Crystal; Symmetry; System; Theory; Remark; Result
AlNi4; I4/m; (001) surface plane, 7.1 Å thin film; DFT (LDA); -; DOS near E_F (about ±0.2 eV) 1.609 states/eV per atom
MnFe2Ni; P3m1; (11-20) surface, 6.1 Å film; DFT (LDA); -; "DOS near E_F (about ±0.2 eV) 1.068 states/eV per atom; degree of spin polarisation around E_F -55.16 %; largest single-site spin moment (m_max) 4.190 μ_B"
InRh4Se8; F-43m; (001) surface plane, 10.5 Å thin film; DFT (r2SCAN); -; DOS near E_F (about ±0.2 eV) 0.510 states/eV per atom
Ce2InPd2; P4/mbm; -; PBEsol+SOC; doubtful; "DOS near E_F (about ±0.2 eV) 2.798 states/eV per atom; largest single-site spin moment (m_max) 0.033 μ_B"
Cu2Nb; P6/mmm; (10-11) surface plane, 10.5 Å thin film; hybrid DFT (HSE06); -; DOS near E_F (about ±0.2 eV) 0.325 states/eV per atom
half-Heusler RuSbZr; -; (110) surface plane, 11.1 Å thin film; r2SCAN+SOC; -; DOS near E_F (about ±0.2 eV) 0.888 states/eV per atom
Cr2Mn; -; (0001)-oriented film, ~12 Å slab cut parallel to the {111} planes of the cubic parent structure; LDA (VWN); -; DOS near E_F (about ±0.2 eV) 1.353 states/eV per atom
Ir5ScTi4; P4/mmm; (101) surface plane, 8.7 Å thin film; r2SCAN+SOC; doubtful; DOS near E_F (about ±0.2 eV) 0.675 states/eV per atom
AgAuK2Te2; P-6m2; -; DFT (r2SCAN); -; DOS near E_F (about ±0.2 eV) 0.028 states/eV per atom
GaNbZn; P4/nmm; (100) surface plane, 9.2 Å thin film; DFT (r2SCAN); -; DOS near E_F (about ±0.2 eV) 0.543 states/eV per atom
UCuBi2; P4/nmm; (100) surface, 9.0 Å film; hybrid DFT (HSE06); not the ground state; "DOS near E_F (about ±0.2 eV) 0.319 states/eV per atom; degree of spin polarisation around E_F 22.33 %; largest single-site spin moment (m_max) 2.631 μ_B"
Al2LaPtRh; P4/nmm; -; DFT (r2SCAN); -; DOS near E_F (about ±0.2 eV) 0.506 states/eV per atom
Al6CoGa2; Immm; (100) surface plane, 8.2 Å thin film; hybrid DFT (HSE06); doubtful; DOS near E_F (about ±0.2 eV) 0.314 states/eV per atom
Nb5Mo4; I4/mmm; (101) surface, 12.1 Å film; DFT-PBEsol; -; DOS near E_F (about ±0.2 eV) 0.889 states/eV per atom
AsCSb2Zr4; -; (11-20)-oriented film, t ≈ 7 Å, outermost Sb atoms replaced with Bi; DFT (LDA); -; DOS near E_F (about ±0.2 eV) 0.629 states/eV per atom
rutile IrO2; -; (100) surface plane, 4.5 Å thin film; DFT (r2SCAN); -; DOS near E_F (about ±0.2 eV) 0.860 states/eV per atom
Y3Pt2AuZn3; -; (10-10) film, about 13 Å thick; v2-sregTM; -; DOS near E_F (about ±0.2 eV) 0.708 states/eV per atom
Cu2MgY; Fm-3m; (110) surface plane, 11.6 Å thin film; r2SCAN+D3(BJ)+SOC; -; DOS near E_F (about ±0.2 eV) 0.721 states/eV per atom
TaTi8; I4/mmm; (110) surface plane, 6.1 Å thin film; DFT (r2SCAN); -; DOS near E_F (about ±0.2 eV) 1.982 states/eV per atom
In2Pt; -; (101)-oriented film, t ≈ 11 Å, outermost In atoms replaced with Cd; hybrid DFT (HSE06); -; DOS near E_F (about ±0.2 eV) 0.409 states/eV per atom
CoTi2; I4/mcm; -; DFT-PBEsol; -; DOS near E_F (about ±0.2 eV) 1.359 states/eV per atom
Al5NiPd4; P4/mmm; (110) surface plane, 8.5 Å thin film; hybrid DFT (HSE06); -; DOS near E_F (about ±0.2 eV) 0.321 states/eV per atom
NbWMo2C2; P21; (001) surface, 12.1 Å film; SOGGA; -; DOS near E_F (about ±0.2 eV) 0.659 states/eV per atom
IrLaRhSb2; P4/nmm; (100) surface plane, 4.6 Å thin film; hybrid DFT (HSE06); -; DOS near E_F (about ±0.2 eV) 0.243 states/eV per atom
Al2HfTa2; P4/mbm; (100) surface plane, 10.7 Å thin film; hybrid DFT (HSE06); -; DOS near E_F (about ±0.2 eV) 0.594 states/eV per atom
Al3Ti4; P63/m; (0001) surface plane, 9.0 Å thin film; DFT (r2SCAN); -; DOS near E_F (about ±0.2 eV) 0.991 states/eV per atom
BaPd2Sb2Zr; P-3m1; -; DFT-PBEsol; -; DOS near E_F (about ±0.2 eV) 0.510 states/eV per atom
BMg2; P-3m1; -; rVV10; -; DOS near E_F (about ±0.2 eV) 0.294 states/eV per atom
Ge4ScTi; Amm2; -; BEEF-vdW; -; DOS near E_F (about ±0.2 eV) 0.342 states/eV per atom
Fe2MgSc3; P4/mmm; -; DFT-PBEsol; -; "DOS near E_F (about ±0.2 eV) 1.008 states/eV per atom; Voigt–Reuss–Hill shear modulus 35.82 GPa; E_Hill 93.40 GPa; second-order elastic constant C11 171.0 GPa; second-order elastic constant C12 49.42 GPa; second-order elastic constant C13 50.21 GPa"
AuMg4Zn3; R-3m; (10-10) surface plane, 4.0 Å thin film; DFT-PBEsol; doubtful; DOS near E_F (about ±0.2 eV) 0.415 states/eV per atom
Ge6NbTi2; -; (001)-oriented film, t_film ≈ 14 Å, surface ∥ parent {0001}_hex, Zr replacing the outermost Ti; DFT-PBEsol; -; DOS near E_F (about ±0.2 eV) 0.532 states/eV per atom